[r2SCAN+rVV10 on rev-vdW-DF2 geometries] bare Ir(111) substrate, ordered monolayer of the phosphonic acid C11H25O3P (R-PO(OH)2 → RPO3H* + ½ H2, R = undecyl), 5.24 molecules per nm², 1 per cell (remark: not checked against measurements): work function Φ of the uncoated substrate = 5.64 eV
[rev-vdW-DF2] bare Cu(110) substrate, ordered monolayer of the phosphonic acid C18H39O3P (R-PO(OH)2 → RPO3H* + ½ H2, R = octadecyl), 3.72 molecules per nm², 1 per cell (remark: not checked against measurements): work function Φ of the uncoated substrate = 4.73 eV
[BEEF-vdW on rev-vdW-DF2 geometries] bare Al(111) substrate, ordered monolayer of the alcohol C10H5F17O (R-OH → RO* + ½ H2, R = 1H,1H,2H,2H-perfluorodecyl), 2.9 molecules per nm², 1 per cell (remark: not checked against measurements): work function Φ of the uncoated substrate = 4.26 eV
[BEEF-vdW on rev-vdW-DF2 geometries] clean RuAl(110), ordered monolayer of the phosphonic acid C6H7O3P (R-PO(OH)2 → RPO3H* + ½ H2, R = phenyl), 3.19 molecules per nm², 2 per cell (remark: not checked against measurements; r2SCAN+rVV10's magnetism here may be an artefact): work function Φ of the uncoated substrate = 4.91 eV
[optB88-vdW on rev-vdW-DF2 geometries] clean TiC(100), ordered monolayer of the carboxylic acid C13H26O2 (R-COOH → RCOO* + ½ H2, R = dodecyl), 5.36 molecules per nm², 1 per cell (remark: not checked against measurements; noisy by about 0.05 eV): work function Φ of the uncoated substrate = 4.69 eV
[optB88-vdW on rev-vdW-DF2 geometries] bare Ni(111) substrate, ordered monolayer of the amine C18H39N (R-NH2 → RNH2*, R = octadecyl), 5.5 molecules per nm², 2 per cell (remark: not checked against measurements; noisy by about 0.05 eV): work function Φ of the uncoated substrate = 5.39 eV
[rev-vdW-DF2] bare Mo(110), ordered monolayer of the carboxylic acid C8H8O2 (R-COOH → RCOO* + ½ H2, R = benzyl), 4.77 molecules per nm², 2 per cell (remark: not checked against measurements): work function Φ of the uncoated substrate = 4.82 eV
[r2SCAN+rVV10 on rev-vdW-DF2 geometries] bare RuO2(110), ordered monolayer of the amine C4H11N (R-NH2 → RNH2*, R = butyl), 2.55 molecules per nm², 1 per cell (remark: not checked against measurements; r2SCAN+rVV10's magnetism here may be an artefact): work function Φ of the uncoated substrate = 5.60 eV